With PBEsol on HSE06 geometries, we obtain for a pair made of a nitrogen atom occupying an oxygen lattice site and hydrogen at an interstitial site in magnesium monoxide in Fm-3m, No. 225 (charge +1, spin 1/2, about Cs symmetry, nucleus: H with 1 N at 1.02 Å and 3 Mg at 1.89 to 1.94 Å, part of the defect, 1.02 Å from the atom with the most spin) an isotropic ¹H hyperfine coupling a of -27.2 MHz, an axial ¹H hyperfine coupling b (A∥ = a + 2b) of 17.5 MHz and a net spin on the atom (in its Voronoi cell) of 0.033 electrons. With DFT (r2SCAN), we obtain for a pair made of a lanthanum atom occupying a hafnium lattice site and a nitrogen atom occupying an oxygen lattice site in ordered Hf0.5Zr0.5O2 in Pc, No. 7 (polar orthorhombic phase, Hf and Zr in alternate (001) planes, charge 0, at a 4-fold site of O, C1 symmetry, local vibrational mode: the only one, mainly a stretch of O-N) (remark: its lab check passed, but had no case like this; may lie within the host's longitudinal optical band) a harmonic wavenumber of 813 cm-1, a harmonic wavenumber (¹⁵N in place of ¹⁴N at the defect's N) of 801 cm-1 and a harmonic wavenumber (¹⁸O in place of ¹⁶O at an O 1.52 Å from the defect's N) of 795 cm-1. Calculations on a Ga atom (bonded to 4 O at 1.83 to 1.87 Å) in non-crystalline In-Ga oxide of metal composition In:Ga = 1:1 (defect-free, quenched sample 8) with r2SCAN with semicore states (remark: such values missed their lab check; a learned potential made the glass) yield a quadrupole coupling C_Q of ⁷¹Ga of -18.8 MHz. Calculations on a Si dangling bond (backed by three Si) near the interface of HfO2 on Si(001) (0.6 Å into the Si from interface 1, the upper (001) face of Si against HfO2, total charge -1, reaction: Si-H + H in a bond of the channel → bare Si + H2) with HISS (remark: one path at one site in one model; the same calculation in HSE06 missed its lab check) yield an energy of the initial state relative to the neutral dangling bond alone, H2 in the gas and an electron at the conduction edge of Si of 0.06 eV and an energy of the transition state relative to the neutral dangling bond alone, H2 in the gas and an electron at the conduction edge of Si of 1.12 eV. Calculations on a Ga atom (bonded to 5 O; 2.53 Å from the defect) at interstitial H (charge +1; as a hydroxyl; nearest metals Ga at 2.4 Å, Ga at 2.5 Å, Ga at 2.9 Å, Ga at 3.0 Å and Ga at 3.0 Å) in amorphous Ga-Zn oxide (Ga:Zn = 5:1) with HSE06 on r2SCAN geometries (remark: such values missed their lab check; a learned potential made the glass) yield a quadrupole coupling C_Q of ⁷¹Ga of -13.0 MHz. Calculations on AlH(CH3) on the Al-terminated (110) surface of Al3Ti precovered with 10.0 Cl/nm² (1.4 nm² cell) with optB88-vdW//rev-vdW-DF2 (remark: the same calculation in rev-vdW-DF2 missed its lab check on clean surfaces; the surface itself rearranges; the layer rearranges into a lower form than its reference; an adsorbed state may be short-lived; may include a further rebuilding of the surface) yield a formation energy (against Al(s) and CH4(g)) of -0.06 eV. With BEEF-vdW on rev-vdW-DF2 geometries, we obtain for an ordered monolayer of the amine C8H19N (R-NH2 → RNH2*, R = octyl) on bare tetragonal W2N(001), of the β-Mo2N type (3.64 molecules per nm², 2 per cell) (remark: not checked against measurements) a work function of the uncoated surface of 4.18 eV. Calculations on a short-circuited HfN(111)/Ga0.67Sc0.33N(0001)/HfN(111) capacitor with a wurtzite film and N-terminated electrodes (8 cation planes thick, ordered alloy with zigzag chains of the rarer cation, rock-salt HfN strained to fit the film, abrupt single-domain model) with PBEsol on r2SCAN+rVV10 geometries (remark: the same calculation in r2SCAN+rVV10 missed its lab check; an electrode reconstructed; includes any change in the interface's bonding) yield a change in the electron barrier on polarization switching (pointing away from the electrode minus toward it) of 1.42 eV. Calculations on a Zn atom (bonded to 4 O; 3.51 Å from the defect) at an O vacancy with one H 3.4 Å away (charge -1; as H on metal; the missing O was bonded to 2 In, 1 Ga and 1 Zn; the metals nearest to the vacant site are In at 1.9 Å, In at 1.9 Å, In at 2.5 Å, Zn at 2.5 Å and Ga at 3.3 Å) in In-Ga-Zn oxide (amorphous, 3:1:1 metal atomic ratio) with DFT (r2SCAN) (remark: such values missed their lab check; a learned potential made the glass; metals trap two of the electrons, and in HSE06 such forms are almost never as stable as charge +1) yield a quadrupole coupling C_Q of ⁶⁷Zn of 7.5 MHz and a field-gradient asymmetry η of 0.82. Calculations on a single Ti adatom on W(110) under 3% of biaxial compression with r2SCAN+rVV10 (remark: this method missed its lab check on metal adatoms) yield an adsorption energy from the free atom (negative if bound) of -5.075 eV. With LAK ΔSCF on r2SCAN geometries, we obtain for an O atom (of a hydroxyl; neighbours In at 2.23 Å (which has 5 O), In at 2.25 Å (5 O), In at 2.29 Å (6 O); H at 0.993 Å; 0.99 Å from the defect) at interstitial H (charge +1; as a hydroxyl; nearest metals Zn at 2.3 Å, In at 2.6 Å, In at 2.7 Å, In at 2.8 Å and In at 3.0 Å) in amorphous In-Zn oxide (In:Zn = 2:1) (remark: a learned potential made the glass; without the cell's charged background, about 0.2 eV higher per unit of positive charge) a core-level O 1s binding-energy shift (relative to its element's mean in the defect-free film) of 1.47 eV. Calculations on the recoil ejection of Ru from the surface of bare RuAl(110) (kick along the outward normal to the Ru atom, which has 4 Ru-Ru and 6 Ru-Al bonds to the surface and is outermost, 1.00 nm² cell at 0 K, one trajectory after a recoil of 7.863 eV) with r2SCAN molecular dynamics yield a magnetic moment within the Ru's atomic spheres (at 14.7 fs) of 1.02 μB, a magnetic moment within the Ru's atomic spheres (at 27.36 fs) of 1.89 μB, a magnetic moment within the Ru's atomic spheres (at 44.26 fs) of 2.46 μB, a magnetic moment within the Ru's atomic spheres (at 63.91 fs) of 2.74 μB, a magnetic moment within the Ru's atomic spheres (at 83 fs) of 2.86 μB and a magnetic moment within the Ru's atomic spheres (at 114.17 fs) of 3.00 μB.